compound; space group; system; method; dopant E_form (mid-gap Fermi level) [eV]
wolframite-type scandium niobate; P2/c; Mg on the Sc site (Mg_{Sc}); the study of a defect (r2SCAN, against HSE06's band edges, with one trapped carrier's self-interaction removed); 0.07